Calculated properties

With r2SCAN+U, we obtain for Rb4CuCd3F12 (I4/mmm) a field gradient Vzz (Rb) of -2.06 ×10²¹ V/m², a field gradient's asymmetry (Rb) of 0.26, a quadrupole coupling size (Rb) of 6.64 MHz, a highest NQR line (Rb) of 3.36 MHz, a field gradient Vzz (Cu) of 30.3 ×10²¹ V/m² and a field gradient's asymmetry (Cu) of 0.00.

With r2SCAN shifted to the HSE06 gap, we obtain for AlInTl2F6 (No. 148) an onset of direct absorption at 1 per μm of 4.04 eV, a calculated onset above band gap of 0.43 eV, an onset of direct absorption at 10 per μm of 4.14 eV, a direct absorption at 589 nm of 0.00 per μm and an efficiency of an ideal solar cell 0.5 μm thick by direct absorption of 0.0 %.

Calculations on AlRuHf (No. 189) with r²SCAN yield a reflectance (450 nm) of 48 %, a reflectance (550 nm) of 50 %, a reflectance (633 nm) of 48 % and a reflectance (650 nm) of 47 %.

With r2SCAN+U, we obtain for URbBr5 (No. 15) a formation energy of -1.7 eV/atom.

With r²SCAN, we obtain for CuRhYSi2 (No. 119) a unscreened plasma energy of free electrons of 4.97 eV, a least unscreened plasma energy over polarisations of 4.31 eV, a lowest plasmon of 16.41 eV, a plasmonic quality −ε1/ε2 at 633 nm of 0.43, a sunlight absorbed by an opaque piece of 41 % and a daylight through a 10 nm film of 41 %.

Calculations on Sr2GdO4 (Pbam) with r²SCAN yield a states at the Fermi level of 0.31 per eV per atom.

Calculations on ThRb2F7 (No. 15) with r²SCAN yield an energy above hull of 26 meV/atom, a cohesive energy of 4.83 eV/atom, a density of 5.30 g/cm³ and a formation energy with spin-orbit coupling of -3.470 eV/atom.

Calculations on CrGa2NiO6 (No. 15) with r2SCAN+U yield a formation energy of -1.9 eV/atom.

Calculations on CrCeOS2 (No. 12) with r²SCAN yield a log moment slope with log volume of 0.29 and a hydrostatic bulk modulus of 109 GPa.

With HSE, we obtain for Cu2Rb3Br5Cl2 (No. 139) a calculated band gap of 0.0 eV.

Calculations on C5H6N6S4 (No. 2) with r2SCAN+rVV10 yield a shear modulus of 7.3 GPa, a Young's modulus of 18.9 GPa, a Poisson ratio of 0.30, a density of 1.88 g/cm³, a hydrostatic bulk modulus of 14.4 GPa and a universal anisotropy index of 3.2.

With r2SCAN+rVV10, we obtain for TiCeCsS4 (No. 11) a net magnetic moment of 0.1 μB/atom.

Calculations on Zr2Pt3CuSi4 (P-4m2) with r²SCAN yield a volume of 16 Å³/atom.

With r2SCAN+rVV10, we obtain for Ba2KAsO (No. 123) a nearest neighbours (K–O) of 2.53 Å, a nearest neighbours (Ba–O) of 2.64 Å and a nearest neighbours (Ba–As) of 3.66 Å.

Calculations on Cu6Ni5 (No. 12) with r²SCAN yield a states at the Fermi level of 0.82 per eV per atom.

Calculations on Pd6B (No. 70) with r²SCAN yield a unscreened plasma energy of free electrons of 5.32 eV, a least unscreened plasma energy over polarisations of 5.25 eV, a plasmonic quality −ε1/ε2 at 633 nm of 0.48, a sunlight absorbed by an opaque piece of 34 %, a daylight through a 10 nm film of 26 % and a mean interband ε2 from 800 to 2500 nm of 35.

Calculations on Pt2NiSe6 (No. 12) with r2SCAN+rVV10 yield an absorption of a small sphere in water (400 to 700 nm) of 13 μm²/μm³ and an absorption of a small sphere in water (700 to 1350 nm) of 3.6 μm²/μm³.

Calculations on NpY2Rb3Te6 (No. 12) with r2SCAN+rVV10 yield a net magnetic moment of 0.3 μB/atom.

With r²SCAN, we obtain for Ca2CuP (Amm2) a formation energy of -0.8 eV/atom.

Calculations on Ag2Y2Te3S (No. 8) with r2SCAN+rVV10 shifted to the HSE06 gap yield a refractive index at long wavelengths of 3.02, an electronic permittivity of 9.11, a refractive index at 589 nm of 3.64, a birefringence at long wavelengths of 0.091, a birefringence at 589 nm of 0.165 and an onset of direct absorption at 1 per μm of 1.80 eV.

With r²SCAN, we obtain for La2P3 (No. 166) a resistivity times mean free path along worst axis of 306 ×10⁻¹⁶ Ω m².

Calculations on MnAu2Ge (No. 51) with r²SCAN yield a nearest neighbours (Au–Ge) of 2.63 Å and a nearest neighbours (Mn–Ge) of 2.72 Å.

Calculations on TaLiN2 (No. 15) with r²SCAN yield an electron density of states mass of 0.63 m_e, an effective density of conduction states at 300 K of 1.3e+19 per cm³, a distance to the next conduction band of 1.09 eV, a hole mass of 0.91 m_e, a hole density of states mass of 1.2 m_e and an effective density of valence states at 300 K of 3.4e+19 per cm³.

Calculations on Ga8Au3Y3 (No. 12) with r²SCAN yield a states at Fermi level with spin-orbit coupling of 0.36 per eV per atom.